PtNi2Al3 in P-3m1; DFT-PBEsol; DOS near EF (about ±0.4 eV) 0.422 states/eV per atom
NaCd2InS4 (100) in I-42m, 12.1 Å thick film; HISS (remark: doubtful: it includes the strain energy of another functional's geometry); E_surf 0.61 J m⁻²
SrGeF6 in R-3m; DFT-PBEsol; elastic Debye temperature θD 318.2 K
Ti5In6 in Immm; r²SCAN+D3(BJ); average volume per atom 19.5 A^3/atom
La4GeBiTe2 in P2/m, antimony-on-bismuth substitution, 1 in every 4 substituted; r²SCAN+SOC; DOS near EF (about ±0.4 eV) 0.337 states/eV per atom
Mg2RhIn3 in Pmma, neutral interstitial magnesium, 24-atom simulation cell; TM; DOS near EF (about ±0.4 eV) 0.304 states/eV per atom
Pd2Au8Al in P-1; DFT-PBEsol; DOS near EF (about ±0.4 eV) 0.366 states/eV per atom
Cs2KRbMg2Cd2Sb4 in Fmm2; DFT (r2SCAN); E_form -0.63 eV/atom
FePtNi2 in I4/mmm; PET-OMat-S (machine-learned potential); G_Hill 101.8 GPa; modulus of elasticity (Hill average) 256.7 GPa; C11 246.5 GPa; C12 138.4 GPa; C13 140.0 GPa; C33 281.1 GPa
FeCo5Ni2 (100) in I4/mmm, 6.9 Å thick film; DFT-PBEsol; DOS near EF (about ±0.2 eV) 1.237 states/eV per atom; spin polarization around the Fermi energy -71.13 %; largest atomic spin magnetic moment 2.871 μB
Ti2TaFe (110) in P4/mmm, 8.4 Å thick film; hybrid DFT (HSE06); DOS near EF (about ±0.2 eV) 0.684 states/eV per atom
Co3CuAu4In4 in P2/m; DFT (r2SCAN); mass density 10.82 g/cm³; mean nearest-neighbour distance 2.639 Å; a-axis length 5.507 Å; unit cell dimension b 6.809 Å; unit cell dimension c 6.092 Å; conventional unit-cell parameter β 91.48 °
PdIn in P213, (001) surface, 10.4 Å film; hybrid DFT (HSE06); calculated band-gap energy 0.00 eV [measured: bulk PdIn (B2, Pm-3m): band gap = 0 eV (a metal, no gap)]
α-Ga2O3 in R-3c, Ta substituting for Ga, 1 in 16; DFT (r2SCAN) (remark: doubtful: the moment doesn't fit the electron count, so bands are partly filled on this k-mesh); calculated width of the largest electronic gap close to EF 3.458 eV; calculated energy gap between occupied and unoccupied states 0.000 eV [measured: undoped Ga2O3 (α, corundum, R-3c): band gap = 5.1 eV]
Nb2O5 in P-1, nickel-on-niobium substitution, 1 in every 8 substituted; DFT-PBEsol (remark: doubtful: it relaxed to a cell whose proportions differ from the given one's by over 8%); total spin moment per cell 3 μB; largest atomic spin magnetic moment 1.093 μB
PtN2 in Pa-3; hybrid DFT (HSE06); calculated width of the largest electronic gap close to EF 2.412 eV; calculated energy gap between occupied and unoccupied states 2.412 eV
Ge4TeS3Se4 in P1; PET-MAD-S 1.6+D3(BJ) (machine-learned potential) (remark: doubtful: the cell and its end members may not have kept one structure); GeSSe–GeTeSe mixing energy (P21/c endmembers as reference) 11.89 meV per atom
Cd4MgS3Te2 in Cm; hybrid DFT (HSE06); calculated band-gap energy 1.66 eV
Rb2KPdF6 in I4/m, neutral potassium-on-rubidium antisite defect, 30-site supercell, all Δμ = 0 relative to the elemental phases; r²SCAN-L (remark: doubtful: it includes the strain energy of another functional's geometry); formation energy 0.12 eV
Nb6Ni7, slab cut parallel to the (10-11) plane, ≈8 Å thick, Nb → Ti substitution at the outermost Nb sites; DFT (r2SCAN); workfunction 4.16 eV
La3IrSn3Ge2 (10-10) in P-62m, 19.8 Å thick film; mBEEF (remark: doubtful: it includes the strain energy of another functional's geometry); E_surf 0.56 J m⁻²
AuAl (001) in P4/nmm, 10.5 Å thick film; hybrid DFT (HSE06); calculated band-gap energy 0.00 eV [measured: bulk AuAl (phase not stated): band gap = 0 eV (metallic, no gap)]
MgHfZrAg in P4mm, (110) surface, 11.1 Å film; r²SCAN+SOC; DOS near EF (about ±0.2 eV) 0.854 states/eV per atom
GdMn2Si2 in I4/mmm; hybrid DFT (HSE06); magnetic moment per atom 2.80 μ_B/atom [measured: saturation moment per atom = 0.874 μB (ThCr2Si2 type, powder, 4.2 K, at 20 kOe, Faraday method)]
Rb2PdH4 in I4/mmm; DFT (r2SCAN); a-axis length 6.075 Å; unit cell dimension c 8.072 Å
Na3Ca3InP4 in P63mc, neutral vacant phosphorus site (4-fold site), 44-atom simulation cell; DFT-PBEsol (remark: doubtful: the moment doesn't fit the electron count, so bands are partly filled on this k-mesh); total spin moment per cell 0.535 μB; largest atomic spin magnetic moment 0.019 μB
MnFe2Co3Ni4 in Pmm2; DFT (LDA) (remark: doubtful); DOS near EF (about ±0.4 eV) 1.341 states/eV per atom; spin polarization around the Fermi energy -32.17 %; largest atomic spin magnetic moment 2.471 μB
Ti4SnSiN2 in P-6m2, boron-on-nitrogen substitution, 1 in every 8 substituted; DFT-PBEsol; substitution energy E_sub 2.35 eV
SrSnS2F in P4/nmm, (100) surface, 5.8 Å film; DFT-PBEsol; workfunction 4.87 eV
USb2O6 in C2/m, isolated sheet, number of layers: 2; PET-OMat-S+D3(BJ) (machine-learned potential); energy of cleavage 0.67 J m⁻²
CaLaCuGa, (110) film, about 10 Å thick; hybrid DFT (HSE06); workfunction 2.99 eV
Zr3VIn2C2 in P3m1, boron-on-carbon substitution (next to 3 V and 3 Zr), 1 in every 8 substituted; DFT (r2SCAN) (remark: doubtful: the cells may be in different spin or electronic states, so their differences needn't come from the stated change); DOS near EF (about ±0.4 eV) 0.367 states/eV per atom; total spin moment per cell 1.633 μB